Calculated properties

When a Si$_{\mathrm{Zr}}$-Sc$_{\mathrm{Zr}}$ pair in baddeleyite (ZrO$_{2}$) is calculated with hybrid DFT (HSE06) (remark: the host may rearrange around Sc_Zr–Si_Zr(+2); the host may rearrange around Sc_Zr(+1)), the association energy (Fermi level at the host's own trapped hole's level, energy released on pairing) is 0.33 eV.

We ran DFT (r2SCAN) on Ge on Al's site next to a vacancy of O in alpha-Al2O3 (R-3c) (remark: Ge_Al–v_O can rearrange into a lower defect) and found that its association energy (Ge$_{\mathrm{Al}}^{+1}$ + V$_{\mathrm{O}}^{+2}$ -> (Ge$_{\mathrm{Al}}$-V$_{\mathrm{O}}$)$^{+3}$, energy released on pairing) is -0.92 eV, its association energy (Ge$_{\mathrm{Al}}^{+1}$ + V$_{\mathrm{O}}^{0}$ -> (Ge$_{\mathrm{Al}}$-V$_{\mathrm{O}}$)$^{+1}$, energy released on pairing) is 2.07 eV, its association energy (Ge$_{\mathrm{Al}}^{0}$ + V$_{\mathrm{O}}^{0}$ -> (Ge$_{\mathrm{Al}}$-V$_{\mathrm{O}}$)$^{0}$, energy released on pairing) is 2.30 eV, its association energy (Ge$_{\mathrm{Al}}^{-1}$ + V$_{\mathrm{O}}^{0}$ -> (Ge$_{\mathrm{Al}}$-V$_{\mathrm{O}}$)$^{-1}$, energy released on pairing) is 1.55 eV and its association energy (Ge$_{\mathrm{Al}}^{-2}$ + V$_{\mathrm{O}}^{0}$ -> (Ge$_{\mathrm{Al}}$-V$_{\mathrm{O}}$)$^{-2}$, energy released on pairing) is 2.70 eV.

When a Ti$_{\mathrm{Hf}}$-Al$_{\mathrm{Hf}}$ pair in monoclinic HfO$_{2}$ is calculated with PBE0 (remark: the host may rearrange around Al_Hf–Ti_Hf(+1); the host may rearrange around Al_Hf(+1)), the association energy (Al$_{\mathrm{Hf}}^{+1}$ + Ti$_{\mathrm{Hf}}^{0}$ -> (Al$_{\mathrm{Hf}}$-Ti$_{\mathrm{Hf}}$)$^{+1}$, energy released on pairing) is 0.24 eV.

We ran hybrid DFT (HSE06) on a V$_{\mathrm{Si}}$-F$_{\mathrm{O}}$ pair in alpha-quartz SiO$_{2}$ (remark: v_Si(-3) may not be converged) and found that its association energy (F$_{\mathrm{O}}^{+1}$ + V$_{\mathrm{Si}}^{-3}$ -> (F$_{\mathrm{O}}$-V$_{\mathrm{Si}}$)$^{-2}$, energy released on pairing) is 5.95 eV.